ωB97M-V//ωB97X-D3(BJ) predicts that Cl loss from WHCl⁺ to give WH⁺ in the gas phase (remark: not checked against measurements) has a dissociation energy at 0 K of 4.19 eV.

ωB97M-V//ωB97X-D3(BJ) predicts that the gas-phase dissociation Zr(vinyl)Cl3⁻ → ZrCl3 + C2H3⁻ (remark: not checked against measurements) has a dissociation energy at 0 K of 4.06 eV.

ωB97M-V//ωB97X-D3(BJ) gives the gas-phase reaction CHI3⁻ → CHI2⁻ + I (remark: not checked against measurements) a dissociation energy at 0 K of 1.44 eV.

ωB97M-V//ωB97X-D3(BJ) gives the gas-phase dissociation EtOH⁺ → CH3CHOH + H⁺ (parent molecule: ethanol) (remark: not checked against measurements) a dissociation energy at 0 K of 7.25 eV.

ωB97M-V//ωB97X-D3(BJ) gives the gas-phase dissociation Ti(NMe2)2(OH)⁻ → Ti(NMe2)2 + OH⁻ (remark: not checked against measurements; a ground state's spin is unsure; spin-contaminated) a dissociation energy at 0 K of 3.59 eV.

ωB97M-V//ωB97X-D3(BJ) predicts that the gas-phase dissociation SiH(OMe)3⁺ → SiH(OMe)2 + OCH3⁺ (rearranged) (remark: not checked against measurements) has a dissociation energy at 0 K of 2.64 eV.

ωB97M-V//ωB97X-D3(BJ) gives the gas-phase dissociation Ru(CO)3(tBu-dad)⁺ → Ru(CO)3 + tBu-dad⁺ (tBu-dad: 1,4-di-tert-butyl-1,4-diazabutadiene) (remark: not checked against measurements) a dissociation energy at 0 K of 4.93 eV.

ωB97M-V//ωB97X-D3(BJ) gives the gas-phase dissociation nBuSH⁻ (in loosely held pieces) → nBu⁻ + SH (parent molecule: 1-butanethiol) (remark: not checked against measurements; the ion is at best metastable) a dissociation energy at 0 K of 2.58 eV.

ωB97M-V//ωB97X-D3(BJ) gives the gas-phase dissociation PEt⁻ → P⁻ + C2H5 (remark: not checked against measurements) a dissociation energy at 0 K of 2.64 eV.

ωB97M-V//ωB97X-D3(BJ) gives the gas-phase dissociation ZnMe(SiH3)⁺ → ZnMe⁺ + SiH3 (remark: not checked against measurements) a dissociation energy at 0 K of 1.63 eV.

ωB97M-V//ωB97X-D3(BJ) predicts that Br loss from SiHClBr⁺ to give SiHCl⁺ in the gas phase (remark: not checked against measurements) has a dissociation energy at 0 K of 3.99 eV.

ωB97M-V//ωB97X-D3(BJ) gives the gas-phase dissociation SiH(OH)2⁺ → SiH(OH)⁺ + OH (remark: not checked against measurements) a dissociation energy at 0 K of 5.79 eV.

ωB97M-V//ωB97X-D3(BJ) gives Cl-atom loss from the weakly bound gas-phase complex CHClBr2⁻ to give CHBr2⁻ (remark: not checked against measurements) a dissociation energy at 0 K of 2.78 eV.

ωB97M-V//ωB97X-D3(BJ) gives the gas-phase dissociation Se(SiMe3)F⁺ → Se(SiMe3)⁺ + F (remark: not checked against measurements) a dissociation energy at 0 K of 3.28 eV.

ωB97M-V//ωB97X-D3(BJ) predicts that the InCl(NSi2H6) + Cl⁺ dissociation channel of isolated InCl2(NSi2H6)⁺ (remark: not checked against measurements; the ion is at best metastable) has a dissociation energy at 0 K of 7.65 eV.

ωB97M-V//ωB97X-D3(BJ) gives the dissociation of TaCl4(NC4H8)⁻ into TaCl3(NC4H8) and Cl⁻ in the gas phase (ligand: pyrrolidino) (remark: not checked against measurements) a dissociation energy at 0 K of 2.34 eV.

ωB97M-V//ωB97X-D3(BJ) predicts that Cl loss from GeF3Cl⁺ to give GeF3⁺ in the gas phase (remark: not checked against measurements) has a dissociation energy at 0 K of 1.41 eV.

ωB97M-V//ωB97X-D3(BJ) gives the gas-phase dissociation Ir(MeCp)(CO)⁺ → Ir(CO)⁺ + MeCp (remark: not checked against measurements) a dissociation energy at 0 K of 4.88 eV.

ωB97M-V//ωB97X-D3(BJ) gives the TeF + O⁺ dissociation channel of isolated TeOF⁺ (remark: not checked against measurements) a dissociation energy at 0 K of 8.08 eV.

ωB97M-V//ωB97X-D3(BJ) gives the gas-phase dissociation BMe(AsH3)⁺ → B(AsH3)⁺ + CH3 (remark: not checked against measurements) a dissociation energy at 0 K of 3.94 eV.

ωB97M-V//ωB97X-D3(BJ) predicts that the gas-phase dissociation MoCl3(OEt)⁻ → MoCl3⁻ + OEt (remark: not checked against measurements; a structure keeps a stray imaginary mode) has a dissociation energy at 0 K of 3.17 eV.

ωB97M-V//ωB97X-D3(BJ) gives the gas-phase dissociation TeH(OSiMe3)⁻ → TeH + OSiMe3⁻ (remark: not checked against measurements) a dissociation energy at 0 K of 0.75 eV.

ωB97M-V//ωB97X-D3(BJ) predicts that the dissociation of SnF2Cl2⁻ into SnF2Cl and Cl⁻ in the gas phase (remark: not checked against measurements) has a dissociation energy at 0 K of 2.52 eV.

ωB97M-V//ωB97X-D3(BJ) gives the gas-phase dissociation Pt(MeCp)Me⁻ (rearranged) → PtMe⁻ + MeCp (remark: not checked against measurements) a dissociation energy at 0 K of 2.58 eV.